Simulation summary

Mn2Co3Ga [Cmmm, no. 65] by PBEsol -> polycrystalline longitudinal sound velocity 6.425 km/s, aggregate shear-wave velocity V_S 3.477 km/s, Debye characteristic temperature from elastic data 516.8 K
YTlPbI6 [P312] by PBEsol -> atomic volume 44 Å³ per atom
TiMnIr8 [P4/m, no. 83] by r2SCAN -> volumetric mass density 19.19 g cm⁻³, mean nearest-neighbour distance 2.691 angstrom, lattice parameter a 6.062 angstrom, unit-cell edge length c 3.864 angstrom, average distance between Mn and its 12 nearest neighbours 2.731 angstrom, average distance between Ti and its 12 nearest neighbours 2.711 angstrom
MoB [I4_1/amd, no. 141], +1.6% equibiaxial strain in (100) by LDA -> average DOS within approximately ±0.2 eV of the Fermi level 0.339 states/eV per atom, strain-induced change in total energy 10.12 meV per atom, average in-plane stress (σ_xx + σ_yy)/2 (tensile > 0) 10.09 GPa
Fe3GaN [Pm-3m, no. 221] by HSE06 (remark: doubtful) -> calculated VBM–CBM gap 0.3 eV
Ga5P4Sb [I-4, no. 82], same cell size and shape as In5P4Sb by r2SCAN -> mean nearest-neighbour distance 2.571 angstrom, average of the 4 shortest interatomic distances from the Ga site 2.614 angstrom
SrAgO2 [P4/mmm], +1.6% uniaxial strain along [001], other dimensions held by HSE06 -> frequency of the lowest Γ-point optical mode (negative values denote imaginary frequencies) 96.85 cm^-1
Li2InGaO4 [I-4, no. 82] by PBEsol -> atomic volume 12 Å³ per atom